Computed values

compound & space group & case & method & remark & work function Φ [eV] \\
\hline
(010) TaRhP surface & Pnma, no. 62 & d$_{slab}$ = 7.5 Å & PBEsol & - & 4.66 \\
AuCu2NiSn2 & C2/m & (100) surface, 6.5 Å film & WC & - & 4.42 \\
WCo8 & I4/mmm & (001) surface, 5.2 Å film & PBEsol & - & 4.88 \\
(010) NbWPd$_2$Si$_2$ surface & P2$_1$/m, no. 11 & d$_{slab}$ = 7.4 Å & HSE06 & - & 4.52 \\
CaAg2In & - & (10-10) film, about 8 Å thick (on the ordered crystal's own axes), with Cd for the outermost Ag & HISS & - & 3.32 \\
YNi2Ga & P63/mmc & (10-10) surface, 10.6 Å film & r2SCAN & - & 3.46 \\
(110) Au$_8$Ag surface & I4/mmm, no. 139 & d$_{slab}$ = 18.3 Å & LDA & - & 5.23 \\
(001) Ti$_2$VC$_2$ surface & C2/m, no. 12 & d$_{slab}$ = 5.5 Å & HSE06 & - & 2.75 \\
(110) TaRu$_3$Al$_2$ surface & P4/mmm, no. 123 & d$_{slab}$ = 6.5 Å & HISS+SOC & - & 4.74 \\
(001) Pd$_5$S$_2$ surface & C2/c, no. 15 & d$_{slab}$ = 5.3 Å & HSE06 & - & 5.55 \\
(100) PtNi$_4$Cu$_4$ surface & I4/mmm, no. 139 & d$_{slab}$ = 7.6 Å & PBEsol & - & 4.51 \\
(100) LaRhPdSbAs surface & P4/nmm, no. 129 & d$_{slab}$ = 4.5 Å & TASK & - & 3.48 \\
SrAu$_2$AgGe & - & film with its surfaces parallel to the (010) planes, ~9 Å slab cut parallel to {100} of the tetragonal parent structure, with Si occupying the outermost Ge sites & PBEsol & - & 3.68 \\
(110) RuRhAlSi surface & F$\bar{4}$3m, no. 216 & d$_{slab}$ = 10.4 Å & HSE12s & - & 4.92 \\
NbIr & Pmma & (100) surface, 20.5 Å film & r2SCAN+SOC & - & 4.26 \\
PdNb2Te6 & - & Ir substituting for Nb in a sheet, 1 in 6 & rev-vdW-DF2 & doubtful & 4.66 \\
(110) Zr$_2$TaRh surface & P4/mmm, no. 123 & d$_{slab}$ = 9.3 Å & LDA & - & 4.17 \\
LaPdHg & P-62m & (10-10) surface, 13.4 Å film & PBEsol & - & 3.14 \\
(110) CoNi$_2$Te$_2$ surface & Ibam, no. 72 & d$_{slab}$ = 10.3 Å & LDA & - & 4.49 \\
(11$\bar{2}$0) Hf$_2$GaC surface & R$\bar{3}$m, no. 166 & d$_{slab}$ = 6.5 Å & r2SCAN+SOC & - & 3.33 \\
Zr2NiP2 & P63/mmc & (10-10) surface, 6.5 Å film & PBEsol & - & 3.86 \\
Au3Sn2Sb & - & (110) film, about 13 Å thick (on the ordered crystal's own axes), with Ge for the outermost Sn & HSE06 & - & 4.67 \\
(0001) Ba$_3$CrN$_3$ surface & P6$_3$/m, no. 176 & d$_{slab}$ = 8.1 Å & r2SCAN+rVV10 & - & 2.36 \\
(100) NbRuAu surface & Cmcm, no. 63 & d$_{slab}$ = 6.1 Å & HSE06 & - & 4.09 \\